DFT results

## CH₃CH(CH₃)OH* dissociation to CH₃C(CH₃)OH* + H* on CH₂CHCH₂/Ru(0001) with 2.9 CH₂CHCH₂ species/nm², 1.02 nm² surface supercell
harmonic transition-state theory on optB88-vdW//rev-vdW-DF2 results
remark: the same calculation in rev-vdW-DF2 missed its lab check on clean surfaces' barriers; may be too fast, as any rise to the separated fragments isn't counted
log10 of the forward rate constant in s⁻¹ at 200 °C: 2.3
log10 of the forward rate constant in s⁻¹ at 300 °C: 4.0
log10 of the forward rate constant in s⁻¹ at 400 °C: 5.2

## the reaction Ir(C2H4)2(acac)* → Ir(C2H4)2* + acac* on Ir(111) precovered with 6.2 CH3 per nm², 1.61 nm² cell, acac: acetylacetonate
harmonic transition-state theory on RPBE//rev-vdW-DF2 results
remark: may be too fast, as any rise to the separated fragments isn't counted; the reactant is unbound in this method, so this means little
log10 of the forward rate constant in s⁻¹ at 200 °C: -39.1
log10 of the forward rate constant in s⁻¹ at 300 °C: -30.6
log10 of the forward rate constant in s⁻¹ at 400 °C: -24.5

## *MoOCl₃ → *MoCl₃ + *O on Mo(110) predosed with boron to 23.2 atoms nm⁻², 1.12 nm² surface supercell
harmonic transition-state theory on RPBE//rev-vdW-DF2 results
remark: the barrier may be too high, as the path starts above the reactants' lowest state; may be too fast, as any rise to the separated fragments isn't counted
log10 of the forward rate constant in s⁻¹ at 200 °C: 4.6
log10 of the forward rate constant in s⁻¹ at 300 °C: 6.2
log10 of the forward rate constant in s⁻¹ at 400 °C: 7.4
log10 of the reactive sticking coefficient at 300 °C: -1.2

## Hf(HBr)(NH₂)Br₂* → Hf(NH₂)Br₂* + HBr* on Hf/N-terminated HfN(100)
harmonic transition-state theory on r2SCAN+rVV10//rev-vdW-DF2 results
remark: the same calculation in rev-vdW-DF2 missed its lab check on barriers; a structure isn't fully relaxed; a bond is so stretched that an adsorbate may be little more than its pieces; freeing the products takes more than this barrier; the barrier may be far too high, as the path may not begin at the reactant's lowest pose; only an estimate, as no saddle converged; a reactant or product has no intact minimum
log10 of the forward rate constant in s⁻¹ at 200 °C: 4.8
log10 of the forward rate constant in s⁻¹ at 300 °C: 6.1
log10 of the forward rate constant in s⁻¹ at 400 °C: 7.0

## CH₂C(N)NC* → CH₂CN* + CN* on Al/Ru-terminated RuAl(110)
harmonic transition-state theory on r2SCAN+rVV10//rev-vdW-DF2 results
remark: the same calculation in rev-vdW-DF2 missed its lab check on barriers; the slab's lower magnetic state isn't used
log10 of the forward rate constant in s⁻¹ at 200 °C: 4.1
log10 of the forward rate constant in s⁻¹ at 300 °C: 5.9
log10 of the forward rate constant in s⁻¹ at 400 °C: 7.2
300 °C reverse rate constant per site at unit coverages, log10(k/s⁻¹): 3.1

## cyclo[CH₂CH₂CH₂CH₂CH]* → cyclo[CH₂CH₂CH₂CHCH]* + H* step on η2-CuAl(001) (Al/Cu termination, axes b < c < a)
harmonic transition-state theory on r2SCAN+rVV10//rev-vdW-DF2 results
remark: the same calculation in rev-vdW-DF2 missed its lab check on barriers
log10 of the forward rate constant in s⁻¹ at 200 °C: 1.5
log10 of the forward rate constant in s⁻¹ at 300 °C: 3.5
log10 of the forward rate constant in s⁻¹ at 400 °C: 5.0
300 °C reverse rate constant per site at unit coverages, log10(k/s⁻¹): 5.3

## elementary step Al(CH₃)₂Cl* → Al(CH₃)Cl* + CH₃* on the Al/Ni termination of NiAl(110) in the presence of 22.4 preadsorbed Ni atoms/nm², 0.94 nm² surface supercell
harmonic transition-state theory on RPBE//rev-vdW-DF2 results
remark: the surface itself rearranges; the program warned about an electronic state; the layer rearranges into a higher form than its reference, and a lower one may exist; may be too fast, as any rise to the separated fragments isn't counted
log10 of the forward rate constant in s⁻¹ at 200 °C: 4.8
log10 of the forward rate constant in s⁻¹ at 300 °C: 6.2
log10 of the forward rate constant in s⁻¹ at 400 °C: 7.1

## the reaction Ni(Me-amd)2* → Ni(CH3NC(CH3)NCH2)(Me-amd)* + H* on Ni/Si-terminated NiSi(010) (axes b < a < c), Me-amd: N,N'-dimethylacetamidinate
harmonic transition-state theory on optB88-vdW//rev-vdW-DF2 results
remark: the same calculation in rev-vdW-DF2 missed its lab check on barriers; the surface itself rearranges; the barrier may be too low, as DFT didn't follow the whole path
log10 of the forward rate constant in s⁻¹ at 200 °C: 4.2
log10 of the forward rate constant in s⁻¹ at 300 °C: 5.8
log10 of the forward rate constant in s⁻¹ at 400 °C: 6.9
300 °C reverse rate constant per site at unit coverages, log10(k/s⁻¹): 1.3
log10 of the reactive sticking coefficient at 300 °C: 0.0